Simulation summary

HgCdZn2S4 (P-42m, #111) was studied in Stillinger-Weber (force field), where its volume equals 22.2 Å³/atom. Within DFT-r2SCAN, Ga2Al3InN6 (Cm, #8) (-1.5% biaxial strain in the (001) plane) is found to have a volume of 11.2 Å³/atom.